1. monoclinic C2Sc2Ta (space group C2/c): HSEsol density of states N(E) averaged over approximately E_F ± 0.4 eV 0.286 states/eV per atom
2. orthorhombic HfIr2Mn (space group Pmmm): DFT-PBEsol density of states N(E) averaged over approximately E_F ± 0.4 eV 0.544 states/eV per atom, largest local spin magnetic moment μ_spin 3.349 Bohr magnetons
3. (100) monoclinic Ag2F8Rh surface (space group C2/m), 4.8 Å slab: hybrid DFT (HSE06) (remark: doubtful) work function 7.2 eV
4. Cs2NH5 (space group Cm): DFT-PBEsol static k value 7
5. monoclinic ordered Mg0.625Cd0.125Hg0.25Se (space group Cm): DFT-PBEsol harmonic mean of the directional hole effective masses 0.225 m0, mixing enthalpy with respect to R3m Cd3HgSe4 and R3m Mg3HgSe4 0.579 meV atom⁻¹
6. trigonal GaGeSbSe (space group P3m1), sheet, 2-layer stack: optB86b-vdW energy of cleavage 0.4 J/m2
7. (010) orthorhombic BaCu2Te2 surface (space group Pnma), 4.4 Å slab: hybrid DFT (HSE06) ionization potential (IP) 4.4 eV
8. cubic Co3V (space group Pm-3m), Sb_{Co}, substitution level 1/24: optPBE-vdW density of states N(E) averaged over approximately E_F ± 0.4 eV 1.010 states/eV per atom
9. monoclinic CCrHfN (space group Cm): hybrid DFT (HSE06) calculated largest E_g near the Fermi energy 0.331 eV, calculated energy separation between the highest filled and lowest empty states 0.331 eV, largest local spin magnetic moment μ_spin 2.556 Bohr magnetons
10. inverse Heusler Mn2CoGe (space group F-43m), (110) surface, 6.0 Å film: DFT (r2SCAN) density of states N(E) averaged over approximately E_F ± 0.2 eV 0.539 states/eV per atom, largest local spin magnetic moment μ_spin 3.743 Bohr magnetons
11. orthorhombic FeMn3Nb4 (space group Pmmm): BEEF-vdW density of states N(E) averaged over approximately E_F ± 0.4 eV 0.662 states/eV per atom, spin polarisation of the electronic states near the Fermi level 26.73 %, largest local spin magnetic moment μ_spin 1.016 Bohr magnetons
12. (110) monoclinic CInZr3 surface (space group C2/m), 8.4 Å slab: DFT-PBEsol work function 3.5 eV
13. hexagonal CoPt2 (space group P-62m), Au_{Pt} (12-fold site), substitution level 1/18: DFT-PBEsol (remark: doubtful: the average over energy may be far from the value at the Fermi level itself, and can even change the other way) spin polarisation of the electronic states near the Fermi level -54.74 %
14. trigonal ordered Ga0.75Al0.25BN2 (space group P3m1), Si_{B} (site 2 of 4), 25% Si doping: hybrid DFT (HSE06) (remark: doubtful: the moment doesn't fit the electron count, so bands are partly filled on this k-mesh) calculated largest E_g near the Fermi energy 2.452 eV, calculated energy separation between the highest filled and lowest empty states 0.000 eV, total spin moment m_s of the cell 0.667 Bohr magnetons, largest local spin magnetic moment μ_spin 0.074 Bohr magnetons
15. hexagonal Cu2GePd6 (space group P-62m): DFT-PBEsol (remark: without LO-TO splitting) maximum zone-center phonon frequency (no LO-TO splitting) 237 cm⁻¹
16. (10-11) rhombohedral Ta6Zn7 surface (space group R-3m), 12.8 Å slab: N12 (remark: doubtful: it includes the strain energy of another functional's geometry) surface energy γ 2.6 J/m2
17. tetragonal Cl4Cs2Yb (space group I4/mmm): HISS calculated band gap 3.4 eV
18. (010) monoclinic K2PbSeTe surface (space group P21/m), 13.5 Å slab: PBEsol+D3 calculated minimum direct band gap 1.334 eV
19. Li2AgInCl6 (space group R3), Pb substituting for In, 1 in 4: DFT-PBEsol (remark: doubtful) total spin moment m_s of the cell 0.360 Bohr magnetons, largest local spin magnetic moment μ_spin 0.037 Bohr magnetons
20. MgZrNi2 (space group Amm2), (010) surface, 8.4 Å film: DFT (LDA) work function 4.0 eV
21. tetragonal BMg3N3 (space group P4/mmm): DFT (r2SCAN) median of the optical transition energies 7.822 eV
22. wadsleyite (Mg2O4Si), Na_{Mg} (site 1 of 3), substitution level 1/8: MS-PBEl total spin moment m_s of the cell 1 Bohr magnetons, largest local spin magnetic moment μ_spin 0.242 Bohr magnetons
23. monoclinic Ca5SSe3SrTe2 (space group Cm): DFT (r2SCAN) (remark: doubtful) conduction-band effective mass 0.38 m0
24. monoclinic AgAl15Co3Ni2 (space group Cm): MACE-MPA-0 (machine-learned potential) E_f -0.2 eV per atom